Calculated properties

With r2SCAN, we obtain for MgLa2InN (space group P4/mmm, No. 123) an energy of formation of -0.9 eV/atom. With r2SCAN, we obtain for Hf3ZrCN3 (space group P3m1) an energy of formation of -1.6 eV/atom. Calculations on Cs2Mg2PBi (space group P4mm, No. 99) with PET-MAD-S 1.6 (machine-learned potential) yield an energy of formation of -0.7 eV/atom. Calculations on LaLu2Cu (space group P4mm) with WC yield an energy of formation of 0.0 eV/atom. With PBEsol, we obtain for Y2PtGe (space group Amm2, No. 38) an energy of formation of -1.1 eV/atom. Calculations on Hg2SnGeP4 (space group I-4, No. 82) with PET-MAD-S 1.6 (machine-learned potential) yield an energy of formation of 0.0 eV/atom. Calculations on ScGa2Al3 (space group P-4m2) with r²SCAN+SOC yield an energy of formation of -0.2 eV/atom. Calculations on CaPdNiP2 (space group I-4m2, No. 119) with PBEsol yield an energy of formation of -0.9 eV/atom. Calculations on Sc2In2YN5 (space group R3m, No. 160) with vdW-DF-cx yield an energy of formation of -1.4 eV/atom. Calculations on Cs3K2AuSb2 (space group R-3m) with r2SCAN yield an energy of formation of -0.6 eV/atom. With AM05, we obtain for Ga6AlAs7 (space group I-4m2, No. 119) (remark: doubtful: it includes the strain energy of another functional's geometry) an energy of formation of -0.3 eV/atom. Calculations on IrCu8 (space group I4/mmm) with PBEsol yield an energy of formation of 0.1 eV/atom.